Simulation summary

Si–Si bond rupture in aqueous medium with NH2O⁻ as the etching species (silicon represented by the cluster SiHF2–SiH3) (microsolvated by 3 extra waters, 1 mol/L etchant, associative route) was studied in ωB97M-V/SMD//B3LYP-D4 (remark: this method missed its lab check), where its Gibbs energy of the first intermediate relative to the separated reactants (adduct, 25 °C) equals -65.0 kJ/mol, its Gibbs energy of the second intermediate relative to the separated reactants (adduct, 25 °C) equals -16.2 kJ/mol, its Gibbs energy of the third intermediate relative to the separated reactants (adduct, 25 °C) equals -35.7 kJ/mol, its Gibbs energy of the fourth transition state relative to the separated reactants (Si-Si breaks, 25 °C) equals -23.3 kJ/mol, its Gibbs energy of the fourth intermediate relative to the separated reactants (with the bond broken and a new group on the center, 25 °C) equals -58.8 kJ/mol and its Gibbs energy of the fifth transition state relative to the separated reactants (H transfer, 25 °C) equals -54.9 kJ/mol.